rhombohedral SrPuCl$_6$ (strontium plutonium chloride) in R-3, no. 148 | r2SCAN+rVV10 | μ_Pu: 3.86 μ_B